Simulation summary

[PBE+D3(BJ)] Ga3SeS2 [C2/m], +1.6% biaxial strain in the (010) plane, other dimensions held: hole effective mass (harmonic mean over directions) = 0.355 m0, strain-induced change in total energy = 2.674 meV/atom, mean biaxial stress (tension positive) = 1.133 GPa